| Compound | Space group | Case | Functional | Remark | Hole mass (harmonic mean over directions) [m_e] |
|---|---|---|---|---|---|
| ZrPtSSe3 | Pm | 2D sheet, 1L | rVV10 | doubtful | 0.369 |